Compound	Symmetry	Functional	Result
monoclinic BaCeCuS₄	No. 11	DFT-r2SCAN	nearest-neighbour bond length d(Cu–S) 2.25 angstrom; nearest-neighbour bond length d(Ce–S) 2.72 angstrom; nearest-neighbour bond length d(Ba–S) 3.12 angstrom
Nb2Ru6B	Fm-3m	DFT-r2SCAN	nearest-neighbour bond length d(Ru–B) 2.06 angstrom; nearest-neighbour bond length d(Nb–Ru) 2.79 angstrom
monoclinic NaH₅P₂O₆	No. 9	DFT-r2SCAN	nearest-neighbour bond length d(H–O) 1.01 angstrom; nearest-neighbour bond length d(H–P) 1.39 angstrom; nearest-neighbour bond length d(P–O) 1.50 angstrom; nearest-neighbour bond length d(Na–O) 2.36 angstrom
orthorhombic Hf₃TiPt₂N	No. 71	DFT-r2SCAN	nearest-neighbour bond length d(Ti–N) 2.05 angstrom; nearest-neighbour bond length d(Hf–N) 2.15 angstrom; nearest-neighbour bond length d(Hf–Pt) 2.57 angstrom